DFT results

Within GGA-PBEsol, pyrite-type osmium ditelluride is found to have a v_L (polycrystal) of 4.942 km/s, a polycrystalline transverse sound velocity of 2.909 km/s and a θ_D^el of 343.7 K.